DFT results

Li4BiSe2I3 (P3m1) was studied in r2SCAN+D4, where its E_f equals -1.1 eV atom⁻¹.
CaY2SnO6 (P-1) was studied in PBE, where its E_f equals -2.9 eV atom⁻¹.